Simulation summary

formula & space group & method & result & expt. \\
\hline
Mo2GaB2 & P4/mbm & r2SCAN & density 8.60 g/cm³; energy above competing phases 160 meV/atom; cohesive energy 5.55 eV/atom; states at Fermi level 0.50 per eV per atom & - \\
Cu2ZnSiSe4 & P-421m & r2SCAN & density 5.26 g/cm³; energy above competing phases 21 meV/atom; cohesive energy 3.48 eV/atom & Cu2ZnSiSe4 (orthorhombic, Pmn21): density = 5.22 g/cm³ (experimental density) \\
Mn2Ni5Al & P4/mmm, #123 & r2SCAN & density 7.70 g/cm³; energy above competing phases 30 meV/atom; cohesive energy 4.49 eV/atom; states at Fermi level 0.45 per eV per atom & - \\
RhPtAs & P-62m, #189 & r2SCAN & density 13.47 g/cm³; cohesive energy 4.90 eV/atom; states at Fermi level 0.328 per eV per atom & - \\
AgAl2O4 & P21/m, #11 & PBEsol & density 4.97 g/cm³; energy above competing phases 89 meV/atom & - \\
Li3Mg2Ir & R-3m & r2SCAN & density 4.59 g/cm³; energy above competing phases 86 meV/atom; cohesive energy 2.70 eV/atom; states at Fermi level 0.41 per eV per atom & - \\
CuZnAl & F-43m & r2SCAN & density 5.57 g/cm³; cohesive energy 3.04 eV/atom; states at Fermi level 0.319 per eV per atom & - \\
CoGe2Si2 & P4bm, #100 & r2SCAN & density 5.83 g/cm³; cohesive energy 4.33 eV/atom; states at Fermi level 0.123 per eV per atom & - \\